| Compound | Case | Functional | Remark | Ru 3d5/2 core-level binding energy (CLBE, Fermi-level reference, aligned to one measured peak) [eV] | Ru 3d5/2 CLS relative to the substrate component [eV] | Ru 3d5/2 BE shift from the substrate line (initial-state part only) [eV] | Final-state relaxation term in BE(Ru 3d5/2) − BE(substrate Ru 3d5/2) [eV] |
|---|---|---|---|---|---|---|---|
| bare Ru(0001) | surface Ru atom (bonded to H and 9 Ru; level with the adsorbate-free surface's top heavy atom; one of 2 alike) beside reacted B2H6 (split into B2H5 (on Ru) and H (on Ru)), coverage 0.99 per nm² | r²SCAN ΔSCF on r²SCAN+rVV10 geometries | its lab check passed, but had no case like this; other products may be lower | 279.62 | -0.37 | -0.29 | -0.08 |